According to B3LYP-D4/C-PCM, Ga-P bond breaking by HCl(aq) in GaP modeled as a Ga(OH)2(H2O)-PH2 cluster (3 additional explicit water molecules, 1 M preassociated etchant, incoming ligand binds to the metal first) (remark: this method missed its lab check; the metal has fewer neighbors than in many solids, so may react far more easily than its film; the metal may hold too few waters; ωB97M-V's barriers on metals are below measured ones) has a Gibbs energy rise at 25 °C (between the two points that set ωB97M-V's barrier) of 63.1 kJ/mol.
At the B3LYP-D4/C-PCM level, the Ti–N bond-breaking step in wet etching of surface-oxidized titanium nitride by aqueous H2O2 (Ti(OH)3-NH2 cluster, no O–O scission) (explicit solvation by 3 further H2O, 1 mol dm⁻³ etchant, mechanism in which the metal first coordinates the new ligand) (remark: this method missed its lab check; the metal has fewer neighbors than in many solids, so may react far more easily than its film; the metal may hold too few waters; ωB97M-V's barriers on metals are below measured ones) shows a Gibbs energy rise at 25 °C (between the two points that set ωB97M-V's barrier) of 40.4 kJ/mol.
At the B3LYP-D4/C-PCM level, H3PO4 attack on Ge(OH)3-Cl with Ge–Cl cleavage in water (with 3 extra explicit water molecules and 1 M etchant, via an associative route) (remark: this method missed its lab check) shows a Gibbs energy rise at 25 °C (between the two points that set ωB97M-V's barrier) of 20.5 kJ/mol.
According to B3LYP-D4/C-PCM, aqueous-phase Si–N bond cleavage by H2O, aided by F⁻, in the SiN_x model cluster Si(NHSiH3)2F-NHSiH3 (with 3 extra explicit water molecules and 1 M etchant, via an associative route) (remark: this method missed its lab check; ωB97M-V's Si-N barriers are far below those from measured etch rates) has a Gibbs energy rise at 25 °C (between the two points that set ωB97M-V's barrier) of 66.6 kJ/mol.
At the B3LYP-D4/C-PCM level, acid hydrolysis of the Si–N bond in the silicon nitride cluster model Si(NHSiH3)F2-NHSiH3 by H3O⁺ in aqueous solution (with 3 extra explicit water molecules and 1 M etchant, via an associative route) (remark: this method missed its lab check; ωB97M-V's Si-N barriers are far below those from measured etch rates) shows a Gibbs energy rise at 25 °C (between the two points that set ωB97M-V's barrier) of 58.4 kJ/mol.
At the B3LYP-D4/C-PCM level, the reaction of H3O⁺(aq) with the Y2O3 model cluster Y(OH)F(H2O)-OY(OH)2(H2O) that hydrolyzes the Y–O bond (3 additional explicit water molecules, 1 M etchant, hydrolysis) (remark: this method missed its lab check; the metal has fewer neighbors than in many solids, so may react far more easily than its film; the metal may hold too few waters; ωB97M-V's barriers on metals are below measured ones; forms with a further bridge, which can be much lower, were left out) shows a Gibbs energy rise at 25 °C (between the two points that set ωB97M-V's barrier) of 46.8 kJ/mol.
According to B3LYP-D4/C-PCM, the aqueous cleavage of the Si-Si bond of Si(SiH3)F2-SiH3 (a cluster model of silicon) by H3PO4 (3 further explicit waters, etchant at 1 mol/L, associative path) (remark: this method missed its lab check) has a Gibbs energy rise at 25 °C (between the two points that set ωB97M-V's barrier) of 106.1 kJ/mol.
At the B3LYP-D4/C-PCM level, HF attack on Si(OH)2F-H with Si–H cleavage in water (with 3 extra explicit water molecules and 1 M etchant, via an associative route) (remark: this method missed its lab check) shows a Gibbs energy rise at 25 °C (between the two points that set ωB97M-V's barrier) of 79.8 kJ/mol.
According to B3LYP-D4/C-PCM, the aqueous cleavage of the Si-O bond of Si(CH2NH2)(OH)2-OSiH3 (a cluster model of a low-k film or a silane's monolayer) by acid hydrolysis with H3O⁺ (3 further explicit waters, etchant at 1 mol/L, associative path) (remark: this method missed its lab check) has a Gibbs energy rise at 25 °C (between the two points that set ωB97M-V's barrier) of 85.3 kJ/mol.
At the B3LYP-D4/C-PCM level, the reaction of Si(NH2)2F-NHSiH3 (SiN cluster model) with liquid water to break the Si-N bond (+2 explicit H2O, pure H2O, associative) (remark: this method missed its lab check; ωB97M-V's Si-N barriers are far below those from measured etch rates) shows a Gibbs energy rise at 25 °C (between the two points that set ωB97M-V's barrier) of 69.5 kJ/mol.
According to B3LYP-D4/C-PCM, the aqueous cleavage of the Ge-N bond of Ge(OH)3-NH2 (a cluster model of the oxidised surface of a nitride of Ge) by HCl (3 further explicit waters, etchant at 1 mol/L, its parts already together, associative path) (remark: this method missed its lab check) has a Gibbs energy rise at 25 °C (between the two points that set ωB97M-V's barrier) of 32.7 kJ/mol.
According to B3LYP-D4/C-PCM, the aqueous cleavage of the Si-O bond of Si(OH)-O at a corner of the cage Si4O6, whose other corners bear H (a cluster model of SiO2) by HF (with 3 extra explicit water molecules and 1 M etchant, via an associative route) (remark: this method missed its lab check) has a Gibbs energy rise at 25 °C (between the two points that set ωB97M-V's barrier) of 35.4 kJ/mol.